DFT results

Formula & Space group & Method & Result \\
\hline
Na5InO4 & Pmmn & r²SCANh & formation energy from the elements -1.55 eV atom⁻¹ \\
Nd2CuGa3 & Imm2 & r2SCAN meta-GGA & compression modulus 79 GPa \\
CsSc13Hf6S32 & P2/m & r²SCAN+rVV10 & theoretical density 3.49 g/cm^3; energy relative to competing phases 29 meV/atom; cohesive energy per atom 5.77 eV atom⁻¹ \\
CaBi2Se4 & R-3m & r²SCAN+rVV10 & magnetization M 0.00 μ_B/atom \\